initially bare m-HfO2(-111) after adsorption of 5.3 HCl/nm² (simulation cell with a 1.31 nm² cross-section parallel to the surface) was studied in r2SCAN+rVV10 (remark: a rebuilt layer, which a real surface needn't reach), where its energy of the highest occupied electronic state in the slab's upper half, with the vacuum level at zero equals -7.55 eV and its lowest empty level of the top half of the slab, measured from vacuum equals -3.17 eV.
Within r2SCAN+rVV10, initially bare MgO(100), after replacing 2.8 O per nm² by 2 Br each (simulation cell with a 1.41 nm² cross-section parallel to the surface) (remark: a rebuilt layer, which a real surface needn't reach) is found to have an energy of the highest occupied electronic state in the slab's upper half, with the vacuum level at zero of -7.24 eV and a lowest empty level of the top half of the slab, measured from vacuum of -2.78 eV.
Si0.5Ge0.5(100)-(2×1), with one H on each dimer atom, after replacing 0.8 H per nm² by I (1.23 nm² cell) was studied in r2SCAN+rVV10 (remark: one random arrangement of the alloy; this method missed its lab check on level shifts), where its energy of the highest occupied electronic state in the slab's upper half, with the vacuum level at zero equals -5.33 eV and its lowest empty level of the top half of the slab, measured from vacuum equals -3.88 eV.
a reconstructed, initially clean β-Si3N4(0001) slab with 3 Cl substituted for each of 1.3 N atoms per nm² (simulation cell with a 1.50 nm² cross-section parallel to the surface) was studied in r2SCAN+rVV10 (remark: a rebuilt layer, which a real surface needn't reach), where its energy of the highest occupied electronic state in the slab's upper half, with the vacuum level at zero equals -6.82 eV and its lowest empty level of the top half of the slab, measured from vacuum equals -3.45 eV.
Within HSE06//r2SCAN+rVV10, initially bare a-InGaZnO4 after replacement of 3.4 O/nm² with F (2 F per O replaced) (simulation cell with a 1.16 nm² cross-section parallel to the surface) (remark: a rebuilt layer, which a real surface needn't reach; one patch of a glass that a learned potential made) is found to have an energy of the highest occupied electronic state in the slab's upper half, with the vacuum level at zero of -8.69 eV and a lowest empty level of the top half of the slab, measured from vacuum of -4.50 eV.
AlN(10-10), with one OH on each top Al and one H on each top N, after adsorbing 8.6 HCl per nm² (simulation cell with a 0.93 nm² cross-section parallel to the surface) was studied in HSE06//r2SCAN+rVV10 (remark: a rebuilt layer, which a real surface needn't reach; the starting surface has a lower form), where its energy of the highest occupied electronic state in the slab's upper half, with the vacuum level at zero equals -7.85 eV and its lowest empty level of the top half of the slab, measured from vacuum equals -2.64 eV.
Within r2SCAN+rVV10, initially bare rutile TiO2(110), after replacing 2.6 O per nm² by 2 Cl each (1.15 nm² cell) (remark: a rebuilt layer, which a real surface needn't reach; sensitive to the slab's thickness) is found to have an energy of the highest occupied electronic state in the slab's upper half, with the vacuum level at zero of -8.24 eV and a lowest empty level of the top half of the slab, measured from vacuum of -6.00 eV.
Within HSE06//r2SCAN+rVV10, α-cristobalite SiO2(101) (initially 4.9 F/nm²) after 1.8 (O → 2 F) exchanges per nm² (simulation cell with a 1.63 nm² cross-section parallel to the surface) is found to have an energy of the highest occupied electronic state in the slab's upper half, with the vacuum level at zero of -10.44 eV and a lowest empty level of the top half of the slab, measured from vacuum of -2.09 eV.
Within HSE06//r2SCAN+rVV10, the restructured bare (010) surface of β-Ga2O3 following adsorption of 7.3 molecules of HCl per square nanometer (simulation cell with a 1.37 nm² cross-section parallel to the surface) (remark: a rebuilt layer, which a real surface needn't reach) is found to have an energy of the highest occupied electronic state in the slab's upper half, with the vacuum level at zero of -8.90 eV and a lowest empty level of the top half of the slab, measured from vacuum of -3.91 eV.
Si(110), H-capped at every top Si atom, with F in place of 7.2 H per nm² (simulation cell with a 1.25 nm² cross-section parallel to the surface) was studied in r2SCAN+rVV10 (remark: this method missed its lab check on level shifts), where its energy of the highest occupied electronic state in the slab's upper half, with the vacuum level at zero equals -6.04 eV and its lowest empty level of the top half of the slab, measured from vacuum equals -4.86 eV.
Within HSE06//r2SCAN+rVV10, F-terminated rutile SnO2(110) (terminal fluorine 4.7 nm⁻², bridging fluorine 4.7 nm⁻²) with HF then adsorbed at a coverage of 1.6 nm⁻² (simulation cell with a 1.29 nm² cross-section parallel to the surface) (remark: sensitive to the slab's thickness) is found to have an energy of the highest occupied electronic state in the slab's upper half, with the vacuum level at zero of -10.95 eV and a lowest empty level of the top half of the slab, measured from vacuum of -7.65 eV.
initially bare GaN(10-10), after replacing 1.0 N per nm² by 3 Cl each (simulation cell with a 0.99 nm² cross-section parallel to the surface) was studied in HSE06//r2SCAN+rVV10, where its energy of the highest occupied electronic state in the slab's upper half, with the vacuum level at zero equals -7.57 eV and its lowest empty level of the top half of the slab, measured from vacuum equals -3.88 eV.